DFT results

[optB86b-vdW on r2SCAN geometries] CuAl2 (I4/mcm), Cr migration by the vacancy mechanism, on Al's site, paired with a vacancy of Al (remark: not checked against measurements; an upper bound; activation energies built on it missed their lab check): migration barrier (within the (110) plane) = 0.94 eV, upper bound on the migration barrier (in all three dimensions) = 1.59 eV, top of the highest hop in which the guest moves (above the lowest guest-vacancy pair) = 0.90 eV
[DFT (PBEsol)] C (Fd-3m, cubic), Fe diffusing interstitially, path: the lowest for long-range travel, charge 0: migration barrier = 1.40 eV
[DFT (r2SCAN)] C54 TiSi2 (Fddd), Ga migration by the vacancy mechanism, path: the lowest for long-range travel along one line, on Ti's site, paired with a vacancy of Ti (remark: not checked against measurements): migration barrier = 3.68 eV, migration volume (positive if pressure raises the barrier) = 12.6 Å³, slope of the migration barrier with tensile biaxial strain in the (001) plane = -159 meV/%, slope of the migration barrier with tensile strain under uniaxial stress along [100] = -12 meV/%
[DFT (PBEsol)] the Ca vacancy on Ca/Si-terminated R-3m CaSi2(10-11), ideal cut, lowest-energy termination (remark: the same calculation in r2SCAN missed its lab check on pure metals' adatoms; this ideal face wouldn't be stable in equilibrium): migration barrier (along [010]) = 0.71 eV, activation energy of diffusion, formation plus migration (along [010], stoichiometric crystal at 300 °C) = 0.94 eV
[DFT (PBEsol)] single vacancy at the (100) surface of face-centered cubic copper, in a larger cell of 175 sites, ideal cut (remark: the same calculation in r2SCAN missed its lab check on pure metals' adatoms): migration barrier = 0.49 eV
[PBEsol on r2SCAN geometries] TiN (Fm-3m, cubic), vacancy-mediated migration of Si, on Ti's site, paired with a vacancy of Ti (remark: not checked against measurements; activation energies built on it missed their lab check): migration barrier (in all three dimensions) = 3.82 eV, top of the highest hop in which the guest moves (above the lowest guest-vacancy pair) = 1.82 eV
[DFT (PBEsol)] VSi2 (P6222, hexagonal), interstitial vanadium (remark: the same calculation in r2SCAN missed its lab check on diffusion in compounds): migration barrier (along c) = 1.32 eV, activation energy of diffusion, formation plus migration (along c, stoichiometric crystal at 300 °C) = 6.91 eV
[DD-PBE0] diffusion of the Al interstitial or interstitialcy along the Σ5 (310)[001] symmetric tilt grain boundary in diamond-cubic Si, charge +1 (remark: not checked against measurements; no finite-size charge correction; its electronic state is unsure; not relaxed in its magnetic state): migration barrier (along [1-30]) = 0.91 eV, migration barrier in the easiest direction minus the bulk's = -0.73 eV
[DFT (PBEsol)] diffusion of the Si self-interstitial along the Σ11 (113)[1-10] symmetric tilt grain boundary in fluorite NiSi2 (remark: not checked against measurements): migration barrier (along [1-10]) = 1.32 eV, migration barrier (along [33-2]) = 1.68 eV
[RPBE on r2SCAN geometries] TaC (Fm-3m, cubic), Pt diffusing interstitially (remark: not checked against measurements): migration barrier (in all three dimensions) = 2.74 eV, solution energy at the highest saddle (against bulk Pt) = 11.17 eV, energy of the true interstitial above the lowest form, where it takes a host atom's site = 0.89 eV, migration barrier as a true interstitial, never resting on a host atom's site = 1.86 eV
[PBEsol on r2SCAN geometries] Zr (P63/mmc, hexagonal), vacancy-mediated migration of Ru, on Zr's site, paired with a vacancy of Zr (remark: not checked against measurements): migration barrier (within the (001) plane) = 0.96 eV, top of the highest hop in which the guest moves (above the lowest guest-vacancy pair) = 0.96 eV, solute-vacancy binding energy (positive if they attract) = 0.31 eV
[PBEsol on r2SCAN geometries] NbC (Fm-3m, cubic), vacancy-mediated migration of Co, on Nb's site, paired with a vacancy of Nb (remark: not checked against measurements; the ideal crystal is unstable in this method; a lower path may be missing; activation energies built on it missed their lab check): migration barrier (in all three dimensions) = 3.85 eV, top of the highest hop in which the guest moves (above the lowest guest-vacancy pair) = 1.10 eV
[hybrid DFT (HSE06)] HfO2 (Pca21, orthorhombic), Pd diffusing interstitially, path: the lowest for long-range travel along one line, charge 0 (remark: not checked against measurements): migration barrier = 0.86 eV, migration volume (positive if pressure raises the barrier) = 3.0 Å³, slope of the migration barrier with tensile biaxial strain in the (001) plane = -137 meV/%, slope of the migration barrier with tensile strain under uniaxial stress along [100] = -80 meV/%
[HSE06 on r2SCAN geometries] W2C (P-31m, trigonal), Mo diffusing interstitially (remark: not checked against measurements; a hybrid on so coarse a k-mesh is unreliable in a metal): migration barrier (within the (001) plane) = 0.85 eV
[PBEsol on r2SCAN geometries] Ti (P63/mmc, hexagonal), Ag diffusing interstitially (remark: not checked against measurements; activation energies built on it missed their lab check): migration barrier (within the (001) plane) = 0.72 eV, migration barrier as a true interstitial, never resting on a host atom's site = 0.25 eV
[DFT (PBEsol)] Al vacancy on Al-terminated D019 Al3Y(10-11), ideal cut, lowest-energy termination (remark: the same calculation in r2SCAN missed its lab check on pure metals' adatoms; this ideal face wouldn't be stable in equilibrium): migration barrier (along [010]) = 1.53 eV, activation energy of diffusion, formation plus migration (along [010], stoichiometric crystal at 300 °C) = 1.76 eV, migration barrier (across [010]) = 1.76 eV, activation energy of diffusion, formation plus migration (across [010], stoichiometric crystal at 300 °C) = 1.99 eV
[RPBE] PdSi (Pnma), interstitial Si (remark: the same calculation in r2SCAN missed its lab check on diffusion in compounds; its lowest form is Si on Pd's site plus Pd interstitial): migration barrier (along b) = 0.72 eV, activation energy of diffusion, formation plus migration (along b, stoichiometric crystal at 300 °C) = 2.93 eV, migration barrier counted from the lowest metastable state on its path (along b) = 0.15 eV, migration barrier (along c) = 0.72 eV, activation energy of diffusion, formation plus migration (along c, stoichiometric crystal at 300 °C) = 2.93 eV, migration barrier counted from the lowest metastable state on its path (along c) = 0.15 eV
[DFT (r2SCAN)] Al adatom on the Al/Zr-terminated (111) surface of Cu3Au-type Al3Zr, ideal cut (remark: this method missed its lab check on pure metals' adatoms; uses lower magnetic states in which it wasn't relaxed): migration barrier = 0.49 eV, activation energy of diffusion, formation plus migration (stoichiometric crystal at 300 °C) = 1.35 eV
[hybrid DFT (HSE06)] CuAu-type InGaAs2, Ti diffusing interstitially, an ordered alloy, path: the lowest for long-range travel within one plane, charge +2 (remark: not checked against measurements): migration barrier = 0.97 eV
[PBEsol on r2SCAN geometries] Ta2N (P-31m, trigonal), Ag diffusing interstitially (remark: not checked against measurements): migration barrier (within the (001) plane) = 1.26 eV, migration barrier (in all three dimensions) = 3.04 eV, solution energy at the highest saddle (against bulk Ag) = 8.99 eV
[optB86b-vdW on r2SCAN geometries] NiSi (Pnma, orthorhombic), vacancy-mediated migration of In, on Si's site, paired with a vacancy of Si, axes b < a < c (remark: not checked against measurements; an upper bound; activation energies built on it missed their lab check): migration barrier (along [010]) = 1.48 eV, upper bound on the migration barrier (in all three dimensions) = 1.73 eV, top of the highest hop in which the guest moves (above the lowest guest-vacancy pair) = 0.42 eV
[DFT (PBEsol)] diffusion of the Si vacancy along the coincidence interface of C54 TiSi2(001) with Ru(0001), matched at 1:3 surface cells, rotated by 29.9°, Ru strained by 2% and 1.4%, with a the shortest axis and c the longest (remark: the same calculation in r2SCAN missed its lab check; an idealized interface): migration barrier (along [110]) = 0.54 eV, migration barrier (in the plane, perpendicular to [110]) = 0.54 eV, migration barrier in the easiest direction minus the bulk's = 0.05 eV, migration barrier in the easiest direction minus the bulk's, plus the segregation energy = -0.53 eV
[DFT (PBEsol)] Si(ads) on the CuAl2-type Hf2Si(211) surface (Hf/Si termination), ideal cut, lowest-energy termination (remark: the same calculation in r2SCAN missed its lab check on pure metals' adatoms; this ideal face wouldn't be stable in equilibrium; the path runs obliquely to this direction): migration barrier (along [-111]) = 1.82 eV, migration barrier (across [-111]) = 1.82 eV
[DFT (r2SCAN)] RuTi (Pm-3m, cubic), Ru vacancy hopping, self-diffusion (remark: not checked against measurements; an upper bound; activation energies built on it missed their lab check): migration barrier (in all three dimensions) = 4.31 eV